DFT results

r2SCAN gives the (110) facet of B2 ScCu (ScCu-terminated, with ScCu beneath) a perpendicular relaxation of the outermost copper atoms away from the slab's central plane of -0.25 Å and a perpendicular relaxation of the outermost scandium atoms away from the slab's central plane of 0.06 Å.

r2SCAN gives the (001) surface of AgAuF4 [I4/mcm] (ending in half a plane of Ag over 2 F) a surface formation energy of 0.47 J/m².

r2SCAN with HSE06 band edges gives Sb on Se's site in PtGeSe [Pca21] (in the growth that favours it most) an E_f(q = 0, E_F = E_VBM) of 1.18 eV and an E_f(q = -1, E_F = E_VBM) of 1.30 eV.

DD-RSH-CAM predicts that a Cu interstitial in delafossite LaCuO₂ [R3̄m, no. 166] (remark: further charges may be stable) has a (+1/0) thermodynamic transition level above the valence band edge of 3.21 eV, a donor ionization energy (+1/0) of 1.56 eV, an acceptor ionization energy (0/−1) of 3.87 eV and a (0/−1) thermodynamic transition level below the conduction band edge of 0.90 eV.

r2SCAN+rVV10 with HSE06 band edges gives In on Si's site in Li2In2SiSe6 [Cc] a 0–0 transition energy for electron capture starting from charge state 0 of 1.81 eV, a lattice reorganization energy λ (e⁻ capture, initial q = 0) of 0.43 eV, an average vibrational quantum for electron capture by a centre of charge 0 of 21 meV, a lower bound on the Huang–Rhys factor S for electron capture in charge state 0 of 20.0, a classical CC-diagram barrier to nonradiative electron trapping by a defect of charge 0 of 1.11 eV and an emission peak energy for radiative electron capture in charge state 0 of 1.38 eV.

r2SCAN gives the (131) facet of Sc₆C₂NS₃ [C2/m, no. 12] (terminated by 3 Sc, with C₂NS₃ beneath) a perpendicular relaxation of the outermost scandium atoms away from the slab's central plane of -0.15 Å.

r2SCAN gives the (101) facet of terbium rhodium silicide (TbRh₂Si₂) [I4/mmm, no. 139] (Tb-terminated, with Rh beneath) an E_vac − E_F of 2.62 eV.

r2SCAN with HSE06 band edges gives a S vacancy in ZnInPS [R3m, no. 160] (under the most favorable growth conditions for the defect) (remark: further charges may be stable) an E_f(q = +2, E_F = E_VBM) of 0.04 eV, an E_f(q = +1, E_F = E_VBM) of 0.79 eV, an E_f(q = 0, E_F = E_VBM) of 1.26 eV, an E_f(q = -1, E_F = E_VBM) of 3.02 eV and an E_f(q = -2, E_F = E_VBM) of 4.88 eV.

r2SCAN with HSE06 band edges gives Ga vacancy in GaNbO4 [C2/m] a (+2/+1) thermodynamic transition level above the valence band edge of 1.21 eV, a (+2/+1) thermodynamic transition level below the conduction band edge of 3.91 eV, a (+1/0) thermodynamic transition level above the valence band edge of 1.88 eV and a donor ionization energy (+1/0) of 3.25 eV.

r2SCAN predicts that Al and Ca on each other's sites in Ca6Al7O16 [I-43d] (charge: 0) has a defect formation energy E_form of a closely spaced antisite pair of 3.49 eV.

r2SCAN with HSE06 band edges predicts that Ba vacancy in Ba2MgGa2P4 [C2/m] (remark: further charges may be stable) has a (+2/0) thermodynamic transition level above the valence band edge of 0.49 eV, a (+2/0) thermodynamic transition level below the conduction band edge of 0.42 eV, a (0/−2) thermodynamic transition level above the valence band edge of 0.77 eV and a (0/−2) thermodynamic transition level below the conduction band edge of 0.15 eV.

HSE06 gives a complex of a Zn vacancy and a Ga antisite on the Zn site in indium gallium zinc oxide (InGaZnO₄) [P2/m, no. 10] (ordered alloy) a net spin magnetic moment m_s at defect charge -1 of 0 μ_B.

HSE06 gives the (010) facet of orthorhombic perovskite CaZrO₃ (CaO-terminated, with O beneath, from the bulk band edges) a CBM depth below vacuum of 0.08 eV.

r2SCAN+rVV10 predicts that the (110) facet of Cs₂GeSe₄ [C2/m, no. 12] (Cs-terminated, with Se beneath, from the bulk band edges) has an ionization potential (IP) of 4.46 eV.

In the lab, Mo2N (phase not stated) shows a work function of 5.33 eV. r2SCAN predicts that the (001) surface of Mo2N [I41/amd] (ending in Mo over N) has an E_vac − E_F of 3.68 eV.

r2SCAN predicts that a disordered solid solution of Mn₀.₂₃₃Sc₀.₇₆₇Ni [Pm3̄m, no. 221] has a mean magnitude of m_s(Mn) inside atomic spheres of 3.86 μ_B and a mean magnitude of m_s(Ni) inside atomic spheres of 0.30 μ_B.

HSE06 predicts that the (110) facet of Na₂NbO₂(AsO₄) [C2/c, no. 15] (terminated by 2 O, with Na beneath, from the bulk band edges) has an ionization potential (IP) of 8.29 eV.

r2SCAN predicts that a complex of substitutional Sr on the Zr site and substitutional Ge on the Zr site in m-ZrO₂ (remark: the host may rearrange around Ge_Zr–Sr_Zr(+1); a lower state of Ge_Zr–Sr_Zr(+1) may be missing; the host may rearrange around Sr_Zr(0)) has a pairing energy for (Ge_Zr-Sr_Zr)• from Ge_Zr• + Sr_Zr× (energy released on pairing) of 1.12 eV.

r2SCAN with HSE06 band edges predicts that substitutional Na on the Ca site in orthorhombic Ca₂Ge (4c position, (x, y, z) = (0.02, 0.25, 0.18), growth chemical potentials minimizing the defect's E_form) has a defect formation energy with E_F halfway between the VBM and CBM of 0.12 eV.

HSE06 gives Mg in an interstitial position in monoclinic Ga₂O₃ (remark: further charges may be stable) a (+2/+1) thermodynamic transition level above the valence band edge of 4.09 eV, a (+2/+1) thermodynamic transition level below the conduction band edge of 0.12 eV, a (+1/0) thermodynamic transition level above the valence band edge of 4.18 eV and a donor ionization energy (+1/0) of 0.03 eV.

r2SCAN gives Ga at infinite dilution in theta-CuAl₂ [I4/mcm, no. 140] (remark: it replaces Al; with a chemical potential of 0.0 eV for the replaced atom) an enthalpy of solution from the pure element of 0.24 eV.

r2SCAN predicts that a complex of substitutional Ge and substitutional Au in diamond cubic Si [Fd3̄m, no. 227] has a pairing energy for (Au_Si-Ge_Si)• from Au_Si• + Ge_Si× (energy released on pairing) of -0.01 eV, a pairing energy for (Au_Si-Ge_Si)× from Au_Si× + Ge_Si× (energy released on pairing) of -0.04 eV and a pairing energy for (Au_Si-Ge_Si)′ from Au_Si′ + Ge_Si× (energy released on pairing) of -0.07 eV.

r2SCAN+rVV10 with HSE06 band edges predicts that H in an interstitial position in InAsS₃ [Cmc2₁, no. 36] has a 0–0 transition energy for electron capture starting from charge state 0 of 1.03 eV and a lattice reorganization energy λ (e⁻ capture, initial q = 0) of 1.24 eV.

r2SCAN gives the (100) facet of half-Heusler TaRhSn (terminated by half a plane of Rh, with TaSn beneath) a calculated electronic band gap of the surface of 0.00 eV.